[r²SCAN+rVV10] a free-standing (101) film of 8 cation layers cut from polar orthorhombic (Pca21) HfO2, polar axis c, with 3 × (O added as a peroxide) on each face per 36 Å² cell (remark: not checked against measurements; it may have no barrier to the lower form; only metastable): separation of cation layers 1 and 2 (layer 1 at the face with positive polarization charge) = 1.892 Å, separation of cation layers 2 and 3 (layer 1 at the face with positive polarization charge) = 1.803 Å, separation of cation layers 3 and 4 (layer 1 at the face with positive polarization charge) = 1.828 Å, separation of cation layers 4 and 5 (layer 1 at the face with positive polarization charge) = 1.824 Å, separation of cation layers 5 and 6 (layer 1 at the face with positive polarization charge) = 1.892 Å, separation of cation layers 6 and 7 (layer 1 at the face with positive polarization charge) = 1.836 Å